Calculations on an oxygen vacancy defect complexed with a tin substitutional on hafnium (VO–SnHf) in monoclinic hafnium(IV) oxide (on the O site with 3 Hf neighbours at a mean 2.08 Å, net spin 0 μB at charge +2 and 1 μB at charge +1, in a metastable form at charge +2) with HSE06 (remark: one charge is never the lowest (negative U); such values missed their lab check) yield a relaxation energy (charge +2, from the geometry of charge +1) of 1.47 eV, a Huang Rhys factor (charge +2, from the geometry of charge +1) of 47, an effective phonon energy (charge +2, along the +2/+1 configuration coordinate) of 27 meV, a relaxation energy (charge +1, from the geometry of charge +2) of 1.45 eV, a Huang Rhys factor (charge +1, from the geometry of charge +2) of 47 and an effective phonon energy (charge +1, along the +2/+1 configuration coordinate) of 27 meV.